Calculated properties

[CCSD(T)//ωB97X-D3(BJ)] gas-phase dissociative electron attachment e⁻ + Y(OH)(OEt)2 → Y(OEt)2⁻ + OH (remark: not checked against measurements): thermochemical threshold energy at 0 K = 4.35 eV
[DD-PBE0 on HSE06 geometries] alpha-quartz silicon(IV) oxide (P3221, no. 154), Hf substitutional on Si paired with a P substitutional on Si, charge 0, spin 1/2, about C1 symmetry, nucleus: P with 4 O at 1.58 to 1.73 Å, part of the defect and with the most spin (remark: this charge is never the stable one; the isotropic part lacks core polarization): isotropic ³¹P hyperfine coupling a = 3524 MHz, axial ³¹P hyperfine coupling b (A∥ = a + 2b) = 156 MHz
[r²SCAN on r²SCAN+rVV10 geometries] AlN(10-10), with one F on each top Al and one H on each top N, surface Al atom (bonded to F and 3 N, and to N of the adsorbate; 1.2 Å below the adsorbate-free surface's top heavy atom) beside intact adsorbed Hf(NMe2)4, adsorption density 1.08 nm⁻²: Bader charge of Al (ground state) = 2.44 e, Bader charge of Al (with the core hole, counting its charge) = 2.66 e
[PBEsol on r²SCAN+rVV10 geometries] free-standing (001) slab of monoclinic (P21/c) ZrO2 with 6 cation layers, p(2×1), clean surfaces, 1 Hf on Zr sites per 54 Å², dopants one cation layer below the surface (remark: not checked against measurements): solution energy (taking up monoclinic HfO2 and giving off monoclinic ZrO2) = -0.002 eV per Hf, change on doping in the vacuum-level step (face near the dopants minus far face) = 0.02 eV
[r2SCAN] polar orthorhombic (Pca21) ZrO2 with Y on 12.5% of the cation sites and W on 6.25% of the cation sites, stress-free, one quasi-random Zr26Y4W2O64 cell, uniform polarization reversal with the polar and spacer layers swapping roles (remark: the same calculation in r2SCAN+rVV10 missed its lab check; real films switch at far lower fields): intrinsic coercive field from the path's steepest slope (forward) = 7.4 MV/cm, intrinsic coercive field from the path's steepest slope (backward) = 6.3 MV/cm
[r²SCAN ΔSCF] amorphous phase of In-Ga-Zn-O with 10:1:1 cation stoichiometry, O atom (neighbours Ga at 1.86 Å (which has 4 O), In at 2.18 Å (5 O), In at 2.41 Å (5 O), In at 2.42 Å (6 O); 2.45 Å from the defect) at interstitial H (charge -1; as H on metal; nearest metals In at 1.9 Å, In at 2.1 Å, Ga at 2.3 Å, Ga at 2.6 Å and In at 2.8 Å) (remark: not checked against measurements; a learned potential made the glass; usually not the lowest form at this charge; without the cell's charged background, about 0.2 eV higher per unit of positive charge): core-level O 1s binding-energy shift (relative to its element's mean in the defect-free film) = 0.35 eV
[r2SCAN] fluorine incorporated in place of oxygen in an amorphous Ga-Zn-O network (Ga-to-Zn ratio of 5 to 1), on a fourfold O site with Ga (1.90, 1.92 Å) and Zn (2.01, 2.12 Å) neighbors in the pristine host, Fermi energy at the conduction band edge, with respect to ½F2 and ½O2 (remark: a learned potential made the glass; not checked against measurements; one site in one model; includes a lasting rearrangement of the glass): formation energy (charge +1) = -0.62 eV
[RPBE//r²SCAN+rVV10] InP (111)A (clean, 2x2 reconstruction), reaction InCH3(g) → InCH3* (adsorption of a growth species), A = 1.80 nm² per surface cell (remark: not checked against measurements): adsorption energy (negative if bound) = -0.99 eV